Computed values

IrN2 (P21/c), interstitial Na | the study of a defect (r2SCAN, against HSE06's band edges) | defect formation energy (DFE) with EF at the center of the band gap, under defect-favoring growth conditions 7.45 eV | interstitial E_f at EF = Eg/2 (elemental chemical potential) 6.94 eV
zinc-blende GeSi (F-43m), In on Si's site | the study of a defect (r2SCAN, against HSE06's band edges) | defect formation energy (DFE) with EF at the center of the band gap, under defect-favoring growth conditions 0.75 eV
K6CdTe4 (P63mc), Sb_Te defect | the study of a defect (r2SCAN+rVV10, against HSE06's band edges) | defect formation energy (DFE) with EF at the center of the band gap, under defect-favoring growth conditions 1.04 eV
Cu2HgGeSeS3 (Cm), Ag on Cu's site | the study of a defect (r2SCAN, against HSE06's band edges) | defect formation energy (DFE) with EF at the center of the band gap, under defect-favoring growth conditions 0.07 eV